{"formula": "RhGe2", "sg": "Fm-3m, No. 225", "xc": "AM05", "elastic constant C44 [GPa]": 23.13, "Poisson's ratio (Hill average)": 0.431, "longitudinal speed of sound in a polycrystal [km/s]": 4.546, "transverse speed of sound in a polycrystal [km/s]": 1.584, "elastic Debye temperature [K]": 209.6}
{"formula": "Be2Hg2MgSe5", "sg": "I-4m2, No. 119", "xc": "PET-OMAD-S (machine-learned potential)", "elastic constant C44 [GPa]": 16.85, "Poisson's ratio (Hill average)": 0.357, "longitudinal speed of sound in a polycrystal [km/s]": 3.695, "transverse speed of sound in a polycrystal [km/s]": 1.741, "elastic Debye temperature [K]": 205.2}
{"formula": "PbNi3CoGe", "sg": "P3m1, No. 156", "xc": "MACE-MPA-0 (machine-learned potential)", "elastic constant C44 [GPa]": 31.88, "Poisson's ratio (Hill average)": 0.377, "longitudinal speed of sound in a polycrystal [km/s]": 3.455, "transverse speed of sound in a polycrystal [km/s]": 1.534, "elastic Debye temperature [K]": 213.7}
{"formula": "LaHI2", "sg": "R3m", "xc": "MACE-MPA-0+D3(BJ) (machine-learned potential)", "elastic constant C44 [GPa]": 4.14, "Poisson's ratio (Hill average)": 0.257}
{"formula": "Ni2Pd2Co4Fe11Mn", "sg": "I4mm, No. 107", "xc": "PET-OMat-S (machine-learned potential)", "elastic constant C44 [GPa]": 105.6, "Poisson's ratio (Hill average)": 0.324, "longitudinal speed of sound in a polycrystal [km/s]": 5.322, "transverse speed of sound in a polycrystal [km/s]": 2.717, "elastic Debye temperature [K]": 396.2}
{"formula": "RhTlSe2", "sg": "R-3m, No. 166", "case": "cell parameters taken from KRhSe2", "xc": "PET-OMat-S (machine-learned potential)", "elastic constant C44 [GPa]": 20.05, "Poisson's ratio (Hill average)": 0.281, "longitudinal speed of sound in a polycrystal [km/s]": 2.970, "transverse speed of sound in a polycrystal [km/s]": 1.640, "elastic Debye temperature [K]": 190.2}
{"formula": "Ge9Si2C", "sg": "P3m1, No. 156", "xc": "MACE-MPA-0 (machine-learned potential)", "elastic constant C44 [GPa]": 34.16, "Poisson's ratio (Hill average)": 0.265, "Vickers hardness (empirical estimate) [GPa]": 5.962, "longitudinal speed of sound in a polycrystal [km/s]": 5.107, "transverse speed of sound in a polycrystal [km/s]": 2.889, "elastic Debye temperature [K]": 346.1}
{"formula": "B2AsN", "sg": "P-4m2, No. 115", "xc": "DFT (PBEsol)", "elastic constant C44 [GPa]": 175.3, "Poisson's ratio (Hill average)": 0.193, "Vickers hardness (empirical estimate) [GPa]": 24.98, "longitudinal speed of sound in a polycrystal [km/s]": 9.426, "transverse speed of sound in a polycrystal [km/s]": 5.814, "elastic Debye temperature [K]": 905.5}
{"formula": "HgPb2STe2", "sg": "I4/mmm, No. 139", "xc": "SevenNet-0 (machine-learned potential)", "elastic constant C44 [GPa]": 2.59, "Poisson's ratio (Hill average)": 0.293}
{"formula": "AuPd5Sb", "sg": "P4/mmm, No. 123", "xc": "PET-MAD-S 1.6 (machine-learned potential)", "elastic constant C44 [GPa]": 61.94, "Poisson's ratio (Hill average)": 0.356, "longitudinal speed of sound in a polycrystal [km/s]": 4.171, "transverse speed of sound in a polycrystal [km/s]": 1.970, "elastic Debye temperature [K]": 256.3}
{"formula": "MgBaSi", "sg": "P6_3/mmc, No. 194", "xc": "r2SCAN meta-GGA", "elastic constant C44 [GPa]": 29.39, "Poisson's ratio (Hill average)": 0.190, "longitudinal speed of sound in a polycrystal [km/s]": 4.718, "transverse speed of sound in a polycrystal [km/s]": 2.918, "elastic Debye temperature [K]": 306.0}
{"formula": "Cu5Ag2", "sg": "I4/mmm, No. 139", "case": "relaxed from I4/mmm", "xc": "EAM (force field)", "elastic constant C44 [GPa]": 66.24, "Poisson's ratio (Hill average)": 0.353, "longitudinal speed of sound in a polycrystal [km/s]": 4.565, "transverse speed of sound in a polycrystal [km/s]": 2.174, "elastic Debye temperature [K]": 307.1}
{"formula": "Mn7Ge", "sg": "Fm-3m", "xc": "r2SCAN meta-GGA", "elastic constant C44 [GPa]": 70.27, "largest spin moment on one atom [μB]": 3.780, "Poisson's ratio (Hill average)": 0.168}
{"formula": "LiMg2AlSe4", "sg": "I-4", "xc": "SevenNet-l3i5 (machine-learned potential)", "elastic constant C44 [GPa]": 21.08, "Poisson's ratio (Hill average)": 0.323, "longitudinal speed of sound in a polycrystal [km/s]": 4.254, "transverse speed of sound in a polycrystal [km/s]": 2.177, "elastic Debye temperature [K]": 247.5}
{"formula": "CdZnSr4Si4O2S12", "sg": "P-4, No. 81", "xc": "MACE-MPA-0 (machine-learned potential)", "elastic constant C44 [GPa]": 13.42, "Poisson's ratio (Hill average)": 0.307, "longitudinal speed of sound in a polycrystal [km/s]": 4.594, "transverse speed of sound in a polycrystal [km/s]": 2.423, "elastic Debye temperature [K]": 281.7}
{"formula": "ReTaGe", "sg": "P-62m, No. 189", "xc": "PET-OMat-S (machine-learned potential)", "elastic constant C44 [GPa]": 116.2, "Poisson's ratio (Hill average)": 0.350, "longitudinal speed of sound in a polycrystal [km/s]": 4.606, "transverse speed of sound in a polycrystal [km/s]": 2.212, "elastic Debye temperature [K]": 295.4}
{"formula": "Fe2Te3", "sg": "R-3, No. 148", "xc": "MACE-MPA-0 (machine-learned potential)", "elastic constant C44 [GPa]": 33.20, "Poisson's ratio (Hill average)": 0.168, "longitudinal speed of sound in a polycrystal [km/s]": 3.227, "transverse speed of sound in a polycrystal [km/s]": 2.039, "elastic Debye temperature [K]": 239.1}
{"formula": "cubic NbC", "xc": "AM05", "elastic constant C44 [GPa]": 174.0, "Poisson's ratio (Hill average)": 0.223, "longitudinal speed of sound in a polycrystal [km/s]": 8.775, "transverse speed of sound in a polycrystal [km/s]": 5.239, "elastic Debye temperature [K]": 776.1, "lab value": "C44 150 GPa (rock salt, single crystal), Poisson's ratio 0.21 (fcc), Debye temperature 637 K (NaCl type, 298 K, diffraction, X-ray Debye-Waller factors)"}
{"formula": "MnRhSr2N", "sg": "P4/mmm, No. 123", "xc": "MACE-MPA-0 (machine-learned potential)", "elastic constant C44 [GPa]": 23.11, "Poisson's ratio (Hill average)": 0.324, "longitudinal speed of sound in a polycrystal [km/s]": 3.915, "transverse speed of sound in a polycrystal [km/s]": 1.997, "elastic Debye temperature [K]": 234.0}
{"formula": "Cu3NiCo4", "sg": "R-3m, No. 166", "xc": "EAM (force field)", "elastic constant C44 [GPa]": 56.13, "Poisson's ratio (Hill average)": 0.318, "longitudinal speed of sound in a polycrystal [km/s]": 5.254, "transverse speed of sound in a polycrystal [km/s]": 2.716, "elastic Debye temperature [K]": 403.0}
{"formula": "Ba2VInAl2S8", "sg": "P-42m", "case": "on the lattice of Sr2VInAl2S8", "xc": "DFT (PBEsol)", "elastic constant C44 [GPa]": 9.42, "largest spin moment on one atom [μB]": 1.677, "Poisson's ratio (Hill average)": 0.346, "longitudinal speed of sound in a polycrystal [km/s]": 4.358, "transverse speed of sound in a polycrystal [km/s]": 2.116, "elastic Debye temperature [K]": 246.1}
{"formula": "CaK2H4", "sg": "I4/mmm, No. 139", "xc": "SevenNet-0 (machine-learned potential)", "elastic constant C44 [GPa]": 10.90, "Poisson's ratio (Hill average)": 0.228, "longitudinal speed of sound in a polycrystal [km/s]": 5.103, "transverse speed of sound in a polycrystal [km/s]": 3.028, "elastic Debye temperature [K]": 369.2}
{"formula": "Mg5Cd2S4Se3", "sg": "R3m, No. 160", "xc": "PET-OMat-S (machine-learned potential)", "elastic constant C44 [GPa]": 15.42, "Poisson's ratio (Hill average)": 0.341, "longitudinal speed of sound in a polycrystal [km/s]": 4.704, "transverse speed of sound in a polycrystal [km/s]": 2.309, "elastic Debye temperature [K]": 262.1}
{"formula": "AlIn3NP3", "sg": "P3m1, No. 156", "xc": "GFN1-xTB (tight binding)", "elastic constant C44 [GPa]": 16.81, "Poisson's ratio (Hill average)": 0.344, "Vickers hardness (empirical estimate) [GPa]": 3.580, "longitudinal speed of sound in a polycrystal [km/s]": 4.800, "transverse speed of sound in a polycrystal [km/s]": 2.338, "elastic Debye temperature [K]": 275.4}